Simulation summary

At the r2SCAN+rVV10 level, a neutral Ru-on-Ti antisite (next to 4 Mo and 4 Ru) in Ti4MoRu3 in P4/mmm (32-atom cell) shows a density of states N(E) averaged over approximately EF ± 0.4 eV of 0.473 states/eV per atom.
According to PBEsol, F_O in iron oxide (Fe2O3) in R-3c (x_F = 16.7%) has a density of states N(E) averaged over approximately EF ± 0.4 eV of 0.680 states/eV per atom, a spin polarization near EF of -50.38 % and a highest spin magnetic moment among all atomic sites of 3.408 Bohr magnetons.
At the r2SCAN level, Sn_Ir in calcium iridium copper nitride (Ca2IrCuN) in P4/mmm (substituted fraction x = 1/6) shows an energy of substitution of 2.02 eV.
According to r2SCAN, the (110) surface of L21 AlPd2Ti (19.7 Å slab) has a specific surface energy of 1.58 J m-2.
At the PBEsol+DMFT level, monoclinic WCoSr2O6 shows a highest long-lived on-site d-electron moment in the paramagnetic (PM) phase of 2.836 Bohr magnetons and a largest instantaneous d-electron local moment of 2.873 Bohr magnetons.
According to r2SCAN+SOC, Ca2MgCu4Ga3 intermetallic in C222 has a density of states N(E) averaged over approximately EF ± 0.4 eV of 0.442 states/eV per atom.
At the PBEsol level, the (010) surface of copper bismuth oxide (CuBiO2) in C2/m (3.6 Å slab) shows a specific surface energy of 0.26 J m-2.
At the r2SCAN-L level, the (100) surface of tin sulfide (SnS) in P4/nmm (10.4 Å slab) shows a specific surface energy of 0.25 J m-2.
At the rSCAN level, substitutional vanadium on the silver site in chalcopyrite AlAgSe2 (x_V = 25%) shows a total spin magnetic moment of the cell of 3.958 Bohr magnetons and a highest spin magnetic moment among all atomic sites of 2.989 Bohr magnetons.
According to PBEsol, a neutral Cu-on-Ag antisite (site 4 of 4) in Ag8Cu in P-3m1 (36-atom cell) has a density of states N(E) averaged over approximately EF ± 0.4 eV of 0.265 states/eV per atom.
At the rVV10 level, a two-dimensional structure of thallium zirconium bromide (Tl2ZrBr6) in R-3 (2L) shows an energy of cleavage of 0.31 J m-2.
At the PBEsol level, calcium aluminum telluride (CaAl2Te4) in I422 shows a static relative permittivity of 16.2.